Calculated properties

## InF4 (C2/m)
r2SCAN+rVV10 results
mean Bader basin volume (In): 11.8 Å³
mean Bader basin volume (F): 15.8 Å³

## NbRh4Ga5 (P4/mmm)
DFT-r2SCAN results
mean Bader basin volume (Nb): 16.1 Å³
mean Bader basin volume (Rh): 16.4 Å³
mean Bader basin volume (Ga): 11.9 Å³

## PaRb2I2Cl4 (I4/mmm)
r2SCAN+rVV10 results
quadrupole coupling size (I): 90.4 MHz
highest NQR line (I): 27.1 MHz
field gradient Vzz (Cl): -0.70 ×10²¹ V/m²
field gradient's asymmetry (Cl): 0.53
quadrupole coupling size (Cl): 1.37 MHz
highest NQR line (Cl): 0.718 MHz

## Rb2As2Se3S (P1)
DFT-HSE06 results
computed band gap: 2.25 eV

## RbMoO6As (Fddd)
r2SCAN shifted to the HSE06 gap results
refractive index at 589 nm (along a): 1.83
refractive index at 589 nm (along b): 1.85
refractive index at 589 nm (along c): 1.95

## C2H3Cd2N3O5S (C2/c)
r2SCAN+rVV10 shifted to the HSE06 gap results
refractive index at 589 nm (along b): 1.67
refractive index at 589 nm (at 35° from a): 1.75
refractive index at 589 nm (at 55° from c): 1.79

## Cd2VO7P (Cm)
r2SCAN shifted to the HSE06 gap results
refractive index at 589 nm (at 19° from a): 1.91
refractive index at 589 nm (along b): 1.96
refractive index at 589 nm (at 32° from c): 1.97

## CuSr2N (Cmcm)
DFT-r2SCAN results
interband ε2 (3 eV): 6.3
interband ε2 (5 eV): 3.1